Calculated properties

Q: What does r²SCAN+rVV10 give for Pt2PdRb2S4 (Fmmm)?
A: The formation energy is -0.84 eV per atom.

Q: What does our DFT code (LDA) give for the Pt contact on Si(110) with 2 monolayers of AlP in between?
A: The electron barrier is 0.940 eV, the log10 of the density of mid-gap states is 13.87 per eV and cm² and the work of separation is 2.05 J/m².

Task: estimate the DFT (r2SCAN) result for Cs2SiTeSe2 (C2/m).
Answer: density 3.98 g/cm³, energy above competing phases 15 meV/atom and cohesive energy 3.29 eV/atom

Task: estimate the DFT (r2SCAN) result for K2PtAs2 (Cmcm).
Answer: density 4.99 g/cm³, energy above competing phases 6 meV/atom and cohesive energy 3.25 eV/atom

Task: estimate the DFT (r2SCAN) result for CdPtSi (F-43m).
Answer: magnetic moment 0.00 μB per atom

Task: estimate the DFT (r2SCAN) result for IrTe2 (P-1).
Answer: formation energy -0.31 eV per atom

Q: What does hybrid DFT (HSE06) give for threefold-coordinated F in 3 nm HfO2 on 1.6 nm SiO2 with a +0.2 V dipole?
A: The binding energy is 0.000 eV.

Q: What does DFT (r2SCAN) give for TlPt4As4P2 (Cc)?
A: The magnetic moment is 0.00 μB per atom.

Q: What does DFT (r2SCAN) give for HgMgO2 (R-3m)?
A: The formation energy is -1.69 eV per atom.

Task: estimate the RPBE result for Al2NiGd(1 3 0) (Cmcm).
Answer: adsorption energy of N by RPBE -1.28 eV

Task: estimate the DFT (r2SCAN) result for TiMg2O3 (P6_3/mmc).
Answer: volume 9.3 Å³ per atom

Task: estimate the VASP (PBE+U) result for Be incorporated into Al24Ga12N36.
Answer: level above the valence edge 0.9634 eV, barrier to hole capture 0.00964 eV, log10 of the hole capture coefficient -4.95 cm³/s and DLTS peak temperature 391 K